Calculated properties

Q: What does isotropic Eliashberg theory in PBEsol, with spin-orbit coupling give for tetragonal Na$_{4}$Sn (I4/m, No. 87)?
A: The superconducting critical temperature T$_{c}$ (isotropic Migdal–Eliashberg, SOC included) is 0.0 K.

Task: estimate the isotropic Eliashberg theory in PBEsol, with spin-orbit coupling result for trigonal Pb$_{2}$La$_{4}$Cl$_{3}$ (P$\bar{3}$m1, No. 164).
Answer: superconducting critical temperature T$_{c}$ (isotropic Migdal–Eliashberg, SOC included) 0.3 K

Q: What does isotropic Eliashberg theory in PBEsol, with spin-orbit coupling give for Ta2Te2Se (P21/m)?
A: The superconducting critical temperature T$_{c}$ (isotropic Migdal–Eliashberg, SOC included) is 0.5 K.

Task: estimate the isotropic Eliashberg theory in PBEsol, with spin-orbit coupling result for Ti$_{2}$InN MAX phase.
Answer: superconducting critical temperature T$_{c}$ (isotropic Migdal–Eliashberg, SOC included) 0.5 K